methylated amorphous SiO$_{2}$ with 2.8 Si-CH$_{3}$/nm² and 1.4 OH/nm² (model of SiOCH), reaction OH* + tBuCOOH → O2CtBu* + H2O (tBuCOOH = pivalic acid), supercell area 1.45 nm², p$_{gas}$ = 10 Pa; transition-state theory on rev-vdW-DF2//r2SCAN+rVV10 (remark: this method missed its lab check on sticking probabilities; one patch of a glass that a learned potential made; the slab may have a lower form); common logarithm of the net per-site reaction rate in s⁻¹ at 150 °C, competition from other reactions ignored -4.7; common logarithm of the net per-site reaction rate in s⁻¹ at 250 °C, competition from other reactions ignored -4.1; common logarithm of the net per-site reaction rate in s⁻¹ at 350 °C, competition from other reactions ignored -3.6; common logarithm of the net per-site reaction rate in s⁻¹ at 450 °C, competition from other reactions ignored -3.3
O diffusion in bulk hcp Ru; r²SCAN (remark: this method missed its lab check); sum of migration energy and any defect formation energy 1.13 eV
CuCl$_{2}$ surface with (001) orientation, reaction Cu* + 2 Cl* + 2 NMe3(g) → Cu vacancy + CuCl2(NMe3)2(g) at a top Cu atom (originally bonded to 4 Cl), surface unit cell of 1.67 nm²; HSE06-D3(BJ)//r2SCAN+rVV10 (remark: not checked against measurements; a lower magnetic state may exist; its electronic state is in doubt); ΔE$_{rxn}$ per atom removed (overall reaction) 1.34 eV
Mg-doped monoclinic Hf$_{0.5}$Zr$_{0.5}$O$_{2}$ (P21/c) with Mg on 9.38% of cation sites and charge-compensating vacancies on 4.69% of O sites, no applied stress, one SQS realization with cell contents Zr$_{15}$Hf$_{14}$Mg$_{3}$O$_{61}$; GGA-PBEsol (remark: not checked against measurements); direction-averaged optical permittivity 4.89
the gas-phase reaction RuI3 → RuI2 + I; a collision-limit estimate on ωB97M-V//PBE0-D3(BJ) with Lindemann falloff (remark: not checked against measurements; spin-orbit coupling is treated only roughly); upper bound on the rate constant as log10(k/s⁻¹), 300 °C, 100 Pa N$_{2}$ -0.2
amorphous Cu$_{50}$Zr$_{50}$ with one added Ag atom, initial guess: largest voids, structure relaxed, mean across sites; r²SCAN (remark: a learned potential made the glass); net Bader charge on Ag at the saddle point of the lowest-barrier jump -0.98 e; Ag Bader volume in the transition state for the lowest-barrier migration hop 21.9 Å3; magnetic moment of Ag at the saddle point of the lowest-barrier hop 0.0 μ_B; nearest-neighbor distance of Ag at the saddle point of the lowest-barrier hop 2.54 Å
bare C54-TiSi2(001), C atom (bonded to 2 F and C, and to Si of the surface) of intact adsorbed hexafluorobutadiene, coverage 0.64 per nm²; PBEsol ΔSCF on r2SCAN+rVV10 geometries (remark: its lab check passed, but had no case like this; the thin slab distorts; the surface is metastable, as it has a lower form; at best metastable, as a reacted form is lower); C 1s core-level binding energy (CLBE, Fermi-level reference, aligned to one measured peak) 288.23 eV
the gas-phase reaction Ge(NEt2)4 + H2S → Ge(NEt2)3(SH) + HNEt2; r2SCAN-D4//PBE0-D3(BJ) (remark: not checked against measurements; a lower saddle may have been missed; the barrier from the reactants' complex may be much higher); ΔH‡ (298 K), one step, relative to separated reactants 85.4 kJ mol⁻¹
bare bixbyite Y2O3(111), reaction Y* + AlCl3(g) → [1 Al in Y's place]* + YCl3(g) at a top Y atom (originally bonded to 5 O), 1.94 nm² cell; RPBE//r2SCAN+rVV10 (remark: not checked against measurements); reaction energy of the conversion 0.38 eV
gaseous MoBr(CO)4, name: bromotetracarbonylmolybdenum; ωB97M-V//ωB97X-D3(BJ); Mo 4d character of the vertically ionized orbital 54 %; O 2p character of the vertically ionized orbital 15 %; Br 4p character of the vertically ionized orbital 15 %; C 2p character of the vertically ionized orbital 11 %; r.m.s. radius of the orbital that loses an electron on vertical ionisation 2.0 Å
AlH$_{3}$* dissociation to AlH$_{2}$* + H* on the NiAl(110) surface exposing both Al and Ni; rev-vdW-DF2 (remark: this method puts whole depositions too far uphill); ΔE$_{rxn}$ (species adsorbed separately) -0.20 eV
La$_{3}$Pd$_{4}$Si$_{4}$ (lanthanum palladium silicide) (Immm), r²SCAN geometry, a < b < c setting; HSE06 + Boltzmann transport with a constant mean free path (remark: not checked against measurements); transverse orbital magnetoresistance Δρ/ρ at Bλ = 100 T nm (averaged over three axes) 2.7 %; transverse orbital magnetoresistance Δρ/ρ at Bλ = 1000 T nm (averaged over three axes) 67 %; longitudinal orbital MR ratio [ρ(B) − ρ(0)]/ρ(0) at Bℓ = 100 T nm, three-axis mean 1.0 %; longitudinal orbital MR ratio [ρ(B) − ρ(0)]/ρ(0) at Bℓ = 1000 T nm, three-axis mean 17 %